First-principles data

Task: estimate the HSE06-D3(BJ)//r²SCAN+rVV10 result for the reaction Ru(acac)2(CO)2 → Ru(acac)(CO)2* + acac* (Ru(acac)2(CO)2 = bis(acetylacetonato)dicarbonylruthenium) on Cu2O(100) slab with 5.6 bridge-bonded OH per nm² (native Cu oxide model) (supercell area of 1.43 nm²) (remark: not checked against measurements).
Answer: reaction energy (from the separated reactants to the adsorbed products) -0.04 eV

Task: estimate the optB88-vdW//rev-vdW-DF2 result for 1,3-CHD* → cyclo[CH2CHCHCHCHCH]* + H* on the Ru(0001) surface (chd: 1,3-cyclohexadiene) (remark: not checked against measurements).
Answer: reaction energy (each species adsorbed separately) -0.72 eV

Q: What does RPBE//r²SCAN+rVV10 give for the reaction phenol → C6H5O* + H* (by C-H scission) on bare Mo(110) surface (supercell area of 1.12 nm²) (remark: not checked against measurements)?
A: The reaction energy (from the separated reactants to the adsorbed products) is -0.79 eV.

Task: estimate the r²SCAN+rVV10//rev-vdW-DF2 result for the reaction H2* + O* → OH* + H* on Al-terminated RuAl(100) (remark: not checked against measurements).
Answer: reaction energy (each species adsorbed separately) -0.45 eV